Calculated properties

Sn2Pb4Te5Se (C2/m) was studied in PET-OMAD-S (machine-learned potential), where its bulk modulus equals 42 GPa.
Within PBEsol, Pb on the Bi site (site 2 of 2) in InBi2ScO6 (R3) (1 in every 8 substituted) is found to have a net spin moment of the cell of 1 μB and a largest spin moment on one atom of 0.165 μB.
Na substituting for Nb in NbW2 (Fd-3m) (1 in 8) was studied in PET-OMat-S (machine-learned potential), where its substitution energy equals 2.71 eV.
Within r2SCAN, Cu on the Ir site in IrB (Cmcm) (1 in every 16 substituted) is found to have a lattice constant a of 3.962 Å, a lattice constant b of 5.914 Å, a lattice constant c of 3.940 Å, a mean distance from the doped site to its 5 nearest neighbours of 2.175 Å and a change in volume per atom of 0.407 %.
Bi2Te3-type In2Te3 (R-3m) was studied in LDA, where its density of states within about 0.4 eV of the Fermi level equals 0.371 states/eV per atom.
Within r2SCAN, In3Te (Pnma) is found to have a density of states within about 0.4 eV of the Fermi level of 0.344 states/eV per atom.
A neutral Sr vacancy (site 2 of 4) in Sr6IrRh (Amm2) (24-atom cell) was studied in r2SCAN, where its density of states within about 0.4 eV of the Fermi level equals 0.577 states/eV per atom.
the Zn2MgTe3(010) surface (Cc) (film thickness 6.6 Å) was studied in HSE06, where its mean distance to the nearest neighbour equals 2.629 Å, its distance between the film's outermost nuclei equals 4.681 Å and its shortest distance between two atoms equals 2.586 Å.
A thin film exposing the (100) face of PdZr2H2 (thickness ~8 Å, Br replacing the outermost H atoms) was studied in r2SCAN, where its work function equals 3.74 eV.
Within EV93, As on the O site (4-fold site) in VMgO3 (Cmcm) (1 in every 18 substituted) is found to have a net spin moment of the cell of 4.992 μB and a largest spin moment on one atom of 1.009 μB.
Within r2SCAN, Pb2Sr7BaTe10 (Amm2) is found to have a volume of 37.9 Å³ per atom.
Within PBEsol, neutral O at an interstitial site in Ni3PtRu3Ge4 (P3m1) (33 atoms per supercell) is found to have a density of states within about 0.4 eV of the Fermi level of 0.659 states/eV per atom.
Within r2SCAN, chalcopyrite ZnSiN2 is found to have a calculated widest gap near the Fermi level of 3.758 eV and a calculated gap between filled and empty levels of 3.758 eV.
Within r2SCAN, IrRuYSi2 (I-4m2) is found to have a density of states within about 0.4 eV of the Fermi level of 0.320 states/eV per atom.
the Bi2ZnO6(10-10) surface (P-31m) (film thickness 9.5 Å) was studied in r2SCAN, where its surface energy equals 1.55 J/m².
Within r2SCAN, the (010) surface of Cd4ZnTe5 (Cm) (9.0 Å film) is found to have an ionization potential of 5.54 eV.
Within r2SCAN, a neutral Si-site vacancy (site 1 of 2) in ZnCaSi2N4 (I-4) (40 atoms per supercell) is found to have a mean outward shift of the defect site's first shell of neighbours of -0.214 Å and a largest shift of a host atom of 0.750 Å.
Within HSE06, Zn2Pt4Sc7Zr (Cm) (middle one of the dopant pairs) is found to have a density of states within about 0.4 eV of the Fermi level of 0.497 states/eV per atom.
B4CO4 (I-4) was studied in PBEsol, where its hole mass (harmonic mean over directions) equals 1.737 m_e, its shear modulus (Hill average) equals 222.0 GPa, its Young's modulus (Hill average) equals 517.6 GPa, its elastic constant C11 equals 493.2 GPa and its elastic constant C12 equals 159.1 GPa.
the Zn3S2Se(11-20) surface (P3m1) (film thickness 3.9 Å) was studied in PET-MAD-S 1.6 (machine-learned potential), where its surface energy equals 0.40 J/m².
A neutral Zn-site vacancy (site 1 of 3) in Zn3Cd4Se2Te5 (R3m) (42 atoms per supercell) was studied in HSE06 (remark: doubtful), where its calculated widest gap near the Fermi level equals 0.824 eV.
the Y3PSb2(100) surface (I4/mmm) (film thickness 6.3 Å) was studied in r2SCAN (remark: doubtful: the average over energy may be far from the value at the Fermi level itself, and can even change the other way), where its density of states within about 0.2 eV of the Fermi level equals 0.400 states/eV per atom.
Within N12, HfIn2Se3 (P21/m) (remark: doubtful: it includes the strain energy of another functional's geometry) is found to have an energy of formation of -0.67 eV per atom.
the VTbO4(100) surface (I41/amd) (film thickness 10.7 Å) was studied in PET-OMat-S (machine-learned potential), where its surface energy equals 0.51 J/m².